Computed values

According to DFT (LDA), Cu2HgGeSe2Te2 (space group Fmm2, #42) has a density of states within about 0.4 eV of the Fermi energy of 0.184 states/eV per atom.